First-principles data

| compound | case | method | remark | quadrupole coupling C_Q of ¹⁷O [MHz] |
|---|---|---|---|---|
| underdense amorphous InGaZnO4 of density 5.53 g/cm³ | O atom (bonded to 2 In and 1 Zn at 1.97 to 2.07 Å), quenched structure 6, no defects | r2SCAN with semicore states | such values missed their lab check; a learned potential made the glass | 4.79 |